ordered Zn0.5Hg0.5Se0.5Te0.5 [R3m]
functional: PET-OMat-S (machine-learned potential)
remark: without LO-TO splitting
highest optical phonon frequency at Γ: 162 1/cm